With r²SCAN+rVV10, we obtain for Fm-3m NdSb(100) on Pmc21 AlInN2(010) [wurtzite (10-10)] (remark: this method failed a lab check: work of separation) an interface separation energy of 1.29 J/m². With r²SCAN+rVV10, we obtain for Pm-3m ZrRu(110) on R-3m YOF(0001) (remark: this method failed a lab check: work of separation) an interface separation energy of 0.92 J/m². With r²SCAN+rVV10, we obtain for Im-3m Ta(110) on Pnma ZrGe(001) an interface separation energy of 3.72 J/m², a closest atomic contact across the interface of 2.61 angstrom and a contact potential difference Φ(Ta) − Φ(ZrGe) of 1.24 eV. With r²SCAN+rVV10, we obtain for I4̄2d CdGeAs₂(110)/R3̄m RbSmSe₂(101̄1) an interface separation energy of 0.33 J/m², a closest atomic contact across the interface of 2.44 angstrom and an interface dipole of 1.38 eV.